When B20 rhodium silicide (r2SCAN-optimized geometry) is calculated with LAK + Boltzmann transport with a constant mean free path (remark: the same calculation in r2SCAN missed its lab check; the mean Hall coefficient's sign depends on the scattering that is assumed), the ordinary weak-field Hall coefficient at 295 K (negative if electron-like) is -0.812 ×10⁻¹⁰ m³/C.
When one H substituting for O in amorphous In-Ga-Zn oxide (In:Ga:Zn = 1:1:4) (q = -1, H–Zn = 1.63 Å, H–Ga = 1.74 Å, nearest O at 2.32 Å from H) is calculated with r2SCAN meta-GGA (remark: a learned potential made the glass; this method's wavenumbers just missed their lab check), the highest harmonic wavenumber of H is 1654 cm-1 and the Bader charge of H is -0.46 e.
When an O atom (bonded to 2 In and 2 Zn; 3.22 Å from the defect) at interstitial H (charge -1; as H on metal; nearest metals Ga at 1.6 Å, Ga at 2.2 Å, In at 2.2 Å, Ga at 2.8 Å and Zn at 3.0 Å) in a-InGaZnO$_{4}$ cooled at a rate of 270 × 10¹² K/s is calculated with LAK on r2SCAN geometries (remark: such values missed their lab check; a learned potential made the glass; usually not the lowest form at this charge; the sign means little, as η is near 1), the quadrupole coupling C_Q of ¹⁷O is -1.65 MHz.
We ran rev-vdW-DF2 on CH$_{3}$C(N)NCHO* → CH$_{3}$C(N)NCO* + H* on Cu(111) (remark: not checked against measurements) and found that its reaction energy (each species adsorbed separately) is 0.53 eV.
When AlH(CH3)Cl adsorbed on Al/Sc-terminated Al3Sc(111) is calculated with detailed balance with unit sticking on rev-vdW-DF2 (remark: this method missed its lab check on binding energies; some starts fell apart, so it may be short-lived), the log10 of the desorption rate constant in s⁻¹ (200 °C) is -0.2, the log10 of the desorption rate constant in s⁻¹ (300 °C) is 2.8 and the log10 of the desorption rate constant in s⁻¹ (400 °C) is 4.9.
When N-for-O substitution at the (010)-plane 180° ferroelectric domain wall in o-phase (Pca2_1) Hf$_{0.5}$Zr$_{0.5}$O$_{2}$ (with the tetragonal pattern kept and the polar layers in register, cations ordered in planes that alternate along c, at -2% biaxial strain across the polar axis, charge -1, defect at (0.25, 0.75, 0.25) of the non-polar parent's cell, 3-fold O site, one defect per 53 Å² of wall, wall moving with oxygen staying in its cation tetrahedron) is calculated with r2SCAN+rVV10 (remark: not checked against measurements), the barrier for the same area of wall without the defect is 0.116 eV.
When B$_{2}$H$_{6}$ adsorbed at the hydroxylated (001) surface of anatase TiO$_{2}$, with a terminal OH density of 4.7 nm⁻² (molecularly adsorbed at 0.78 per nm²) is calculated with r2SCAN+rVV10 (remark: the real surface's reconstruction is left out), the deformation energy of the surface is 0.01 eV, the deformation energy of the adsorbate is 0.00 eV, the interaction energy of the deformed adsorbate and surface is -0.32 eV and the nonlocal dispersion term of the adsorption energy is -0.16 eV.
When bond scission in a free Ru(CO)$_{4}$ molecule to form Ru(CO)$_{3}$ and CO is calculated with r2SCAN-D4//ωB97X-D3(BJ) (remark: not checked against measurements), the bond dissociation energy at 0 K is 1.88 eV.
We ran PBEsol ΔSCF on r2SCAN geometries on a Sn$_{Ga}$-H$_{i}$ pair in wurtzite gallium nitride (space group P6$_{3}$mc) (charge 0, atom: Sn with 1 H at 1.82 Å and 4 N at 2.08 to 2.11 Å, part of the defect) (remark: such values missed their lab check, which had only other elements) and found that its core-level Sn 3d binding-energy shift (relative to Sn on Ga's site at charge +1) is -0.95 eV.
When a vacant O site near the boundary between a nitrided SiO$_{2}$ film and the polar faces of the 4H polytype of SiC (interface 2: nitrided SiO$_{2}$/4H-SiC(000$\bar{1}$), C face, depth into amorphous SiO$_{2}$: 2.3 Å, site coordination: 2 Si) is calculated with HISS (remark: one site in one model; shallow levels aren't counted), the stable charge with the Fermi level at the VBM of 4H-SiC is 2 e and the stable charge with the Fermi level at the CBM of 4H-SiC is 0.00 e.
When the reaction N-H* + MoO2Cl2 → N-MoO2Cl* + HCl on AlN(0001) surface terminated by NH$_{2}$ on three quarters of the top Al and by NH$_{3}$ on the remaining quarter (1.00 nm² supercell) is calculated with ωB97M-V//r2SCAN+rVV10 (remark: not checked against measurements; other bonds change too; the adsorbed by-product has given its proton to another atom; the polar slab has an unscreened field), the reaction energy (from the separated reactants to the adsorbed products) is -1.00 eV and the desorption energy of the gaseous product is 0.77 eV.
We ran ωB97M-V//PBE0-D3(BJ) on gaseous W(PF3)3 and found that its ground-state spin multiplicity is 1.
When an adsorbed manganese cluster of 6 atoms on single-layer WS$_{2}$ (lowest-energy isomer identified, without surface reaction) is calculated with DFT (PBEsol) (remark: the same calculation in r2SCAN+rVV10 missed its lab check; rests on an intact structure that is metastable against reacting with the surface), the energy to split into adsorbed clusters of 4 and 2 atoms is 2.75 eV.
We ran r2SCAN+rVV10 on polar orthorhombic (Pca21) HfO2 with Ca on 3.12% of the cation sites and compensating vacancies on 1.56% of the O sites ((111) film at +3% biaxial strain, one quasi-random Hf31CaO63 cell) (remark: not checked against measurements) and found that its mean static permittivity (at fixed strain) is 25.8, its static permittivity normal to the film (at fixed strain) is 24.5, its mean optical permittivity is 4.65, its static permittivity along the long axis a (at fixed strain) is 20.8, its static permittivity along b (at fixed strain) is 27.5 and its static permittivity along the polar axis c (at fixed strain) is 29.2.
When V_O point defect at the 180° DW on (010) in o-Hf$_{0.5}$Zr$_{0.5}$O$_{2}$ (Pca2_1) (wall: locally Pbca with tetragonal pattern reversed and polar layers in register, cation order: alternating planes along c, charge: +1, defect position: (0.25, 0.25, 0.25) in nonpolar parent cell, site: O (CN 4), wall area per defect: 53 Å², wall motion: O crosses cation plane) is calculated with LDA on r2SCAN+rVV10 geometries (remark: not checked against measurements; uncorrected for its images' field, which can attract the wall), the barrier for the wall to step through the defect (easier direction) is 0.926 eV, the barrier for the wall to step through the defect (harder direction) is 0.946 eV, the highest overall climb for the wall to pass the defect (easier direction) is 0.942 eV and the highest overall climb for the wall to pass the defect (harder direction) is 0.964 eV.
When the vapor-phase elimination of atomic F from TiOF$_{2}$ to give TiOF is calculated with ωB97M-V//ωB97X-D3(BJ) (remark: not checked against measurements; unsure, as CCSD(T) disagrees), the bond dissociation energy at 0 K is 6.19 eV.
When the gas-phase dissociative ionization e⁻ + SiMe2Cl2 → SiMeCl2 + CH3⁺ + 2 e⁻ is calculated with B2GP-PLYP-D3(BJ)//ωB97X-D3(BJ) (remark: not checked against measurements), the thermochemical threshold energy at 0 K is 13.67 eV.
We ran transition-state theory on r2SCAN+rVV10 (no better than guessing on published processes) on the initial uptake of methoxo(methyl)bis(methylcyclopentadienyl)hafnium after the inhibitor butylphosphonic acid (100 Pa; a full layer wherever it stays) on bare copper(111) versus amorphous HfO$_{2}$, OH coverage 6.7 nm⁻² (precursor partial pressure 10 Pa) (remark: this method missed its lab check on sticking probabilities; first steps on ideal surfaces, not a film's selectivity; one patch of a glass that a learned potential made; the limits are for a further step that takes 1 s or no time; this approach missed its lab check on selectivity; uptake on Cu(111) is rough; uptake on HfO2 is rough) and found that its lower limit of log10 of the uptake rate on Cu(111) over that on HfO2 (150 °C) is -39.8, its lower limit of log10 of the uptake rate on Cu(111) over that on HfO2 (250 °C) is -34.6, its lower limit of log10 of the uptake rate on Cu(111) over that on HfO2 (350 °C) is -31.1, its upper limit of log10 of the uptake rate on Cu(111) over that on HfO2 (150 °C) is -32.1, its upper limit of log10 of the uptake rate on Cu(111) over that on HfO2 (250 °C) is -25.9 and its upper limit of log10 of the uptake rate on Cu(111) over that on HfO2 (350 °C) is -21.7.
When Sn_Co in CoSi$_{2}$(111) (Si-terminated, site depth 0.7 Å) (optimized geometry has Sn off its nominal site) is calculated with BEEF-vdW on rescaled rev-vdW-DF2 geometries (remark: the same calculation in rev-vdW-DF2 missed its lab check on pure metals; the thin clean slab is slightly more stable with its upper planes slid; reference state: metastable, as a structure with a displaced host atom lies lower), the segregation energy (from the like site 3.8 Å deep, negative if this site is favored) is -2.76 eV.
When IrH(PF3)4 adsorbed on Al/Ir-terminated IrAl(110) is calculated with detailed balance with unit sticking on rev-vdW-DF2 (remark: this method missed its lab check on binding energies), the log10 of the desorption rate constant in s⁻¹ (200 °C) is 12.3, the log10 of the desorption rate constant in s⁻¹ (300 °C) is 13.1 and the log10 of the desorption rate constant in s⁻¹ (400 °C) is 13.7.
We ran DFT (PBEsol) on the band of the scissor of NH2 bonded to Si (mixed with the antisymmetric deformation of CH3 bonded to N; one mode per cell) at the reacting site after the step N-H* + SiMe2(NMe2)2 → N-SiMe(NMe2)2* + CH4 on β-Si$_{3}$N$_{4}$(0001) with NH$_{2}$ and NH coverages of 6.0 and 6.0 nm⁻² (cell area 1.5 nm²) (remark: such values missed their lab check in r2SCAN+rVV10; the product may have lower forms) and found that its harmonic wavenumber is 1460 cm-1.
We ran r2SCAN meta-GGA on a V$_{O}$-H$_{i}$ pair in cubic cuprous oxide (Cu$_{2}$O) (space group Pn$\bar{3}$m) (charge -1, atom: Cu with 1 H at 1.71 Å, 1 O at 2.00 Å and 3 Cu at 2.38 to 2.49 Å, 1.4 Å from the defect) and found that its Bader charge of Cu (ground state) is 0.29 e and its change in the Bader charge of Cu (from the perfect crystal) is -0.26 e.
We ran rev-vdW-DF2 on an ordered monolayer of the phosphonic acid C12H27O3P (R-PO(OH)2 → RPO3H* + ½ H2, R = dodecyl) on clean molybdenum (110) surface (remark: not checked against measurements; a small difference, which magnifies errors) and found that its reaction energy per added molecule (on going from 3.58 to 4.09 per nm², negative if favourable) is -4.0 eV and its reaction energy per added molecule (on going from 4.09 to 4.77 per nm², negative if favourable) is -4.7 eV.
We ran harmonic transition-state theory on rev-vdW-DF2 on the reaction Al(CH3CH(CH2)CH3)(CH3)* → Al(CH3CH(CH2)CH3)* + CH3* on Al-terminated Al3Ti(110) (remark: this method missed its lab check on barriers; no saddle, as the path falls straight to the products) and found that its log10 of the forward rate constant in s⁻¹ (200 °C) is 11.5, its log10 of the forward rate constant in s⁻¹ (300 °C) is 11.6, its log10 of the forward rate constant in s⁻¹ (400 °C) is 11.7 and its log10 of the backward rate constant in s⁻¹ (300 °C, per site at unit coverages) is 11.2.
We ran HSE06 hybrid DFT on the point defect Re$_{Hf}$ in monoclinic hafnium oxide (total magnetic moment 0 μB for q = -3 and 1 μB for q = -4, metastable configuration at q = -3) (remark: one charge is never the lowest (negative U); a lower electronic state was found; such values missed their lab check) and found that its relaxation energy (charge -3, from the geometry of charge -4) is 0.99 eV, its Huang Rhys factor (charge -3, from the geometry of charge -4) is 26, its effective phonon energy (charge -3, along the -3/-4 configuration coordinate) is 31 meV, its relaxation energy (charge -4, from the geometry of charge -3) is 1.02 eV, its Huang Rhys factor (charge -4, from the geometry of charge -3) is 27 and its effective phonon energy (charge -4, along the -3/-4 configuration coordinate) is 31 meV.
When a Ga atom (with a share of the trapped electrons; neighbours O at 1.86, 1.88 and 1.97 Å; nearest metal In at 2.59 Å; 2.98 Å from the defect) at an O vacancy holding one H (charge -1; as H on metal; the missing O was bonded to 2 In and 1 Ga; nearest metals In at 2.0 Å, In at 2.3 Å, Ga at 2.4 Å, Ga at 3.0 Å and Zn at 3.5 Å) in amorphous InGaZnO_x (In/Ga/Zn molar ratio 3/1/2) is calculated with r2SCAN meta-GGA (remark: a learned potential made the glass; metals trap two of the electrons, and in HSE06 such forms are almost never as stable as charge +1), the gain of s electrons in the atom's sphere (relative to the same atom without the defect) is 0.06.
We ran CCSD(T)//ωB97X-D3(BJ) on the gas-phase dissociative electron attachment e⁻ + BH2(NCO) → BH(NCO) + H⁻ (remark: not checked against measurements) and found that its thermochemical threshold energy at 0 K is 3.65 eV.
When the tetragonal (P42/nmc) phase of ZrO$_{2}$ doped with Be on 3.12% of cation sites, with 1.56% of the O sites vacant for charge compensation (epitaxially strained to the (111) plane of the polar phase at 0% biaxial strain, in its own lowest-energy orientation, single Zr$_{31}$BeO$_{63}$ SQS) is calculated with r2SCAN+rVV10, the effective coordination number of Be is 3.9, the mean bond length of Be is 1.671 Å, the effective coordination number of Zr is 6.6, the mean bond length of Zr is 2.147 Å, the effective coordination number of O is 3.2 and the mean bond length of O is 2.122 Å.
When an N vacancy near the interface of Si$_{3}$N$_{4}$ on polar Al$_{0.25}$Ga$_{0.75}$N surfaces (a-Si$_{3}$N$_{4}$/Al$_{0.25}$Ga$_{0.75}$N(000$\bar{1}$) N-face, interface 2, 2.3 Å into the a-Si$_{3}$N$_{4}$, site bonded to 3 Si, E$_{F}$ = E$_{VBM}$(Al$_{0.25}$Ga$_{0.75}$N), N$_{2}$ molecule reference) is calculated with HISS (remark: one site in one model; the defect moves or rebonds away from this site; a lower state of another sort isn't counted; not converged with the cell's size; not checked against measurements), the formation energy (charge +2) is -2.71 eV.
We ran r2SCAN+rVV10//rev-vdW-DF2 on the reaction CH3NH* → CH3N* + H* on Co(0001) (remark: not checked against measurements) and found that its reaction energy (each species adsorbed separately) is -0.46 eV.
When the product complex of the gas-phase ligand exchange SiH3N(CH3)2 + Zn(C2H5)2 → SiH2(CH2CH3)(N(CH3)2) + ZnH(C2H5) (multiplicity: singlet) is calculated with ωB97X-D3(BJ), the Zn-H distance (bond that the reaction forms) is 1.57 Å and the Zn-H Mayer bond order (bond that the reaction forms) is 0.97.
We ran HSE06 on r2SCAN+rVV10 geometries on Hf-doped wurtzite GaN with Hf on 6.25% of cation sites and charge-compensating vacancies on 2.08% of cation sites (cell relaxed to zero stress, single Ga$_{44}$Hf$_{3}$N$_{48}$ SQS, lowest-energy polarization inversion path found with no imposed uniformity, 48 f.u.) and found that its calculated band gap (at the transition state) is 2.24 eV.